formula & symmetry & functional & ω_max [cm^-1] & centroid of the phonon DOS [cm^-1] & θ_D (from mean phonon frequency) [K] & widest gap in the phonon density of states [cm^-1] & zero-point energy [meV per atom] & specific heat at constant volume at 298 K [kJ/(kg K)] \\
\hline
Zn(N3)2 & P21/c & r²SCAN+rVV10 & 2278 & 583 & 1119 & 797 & 108.5 & 0.771 \\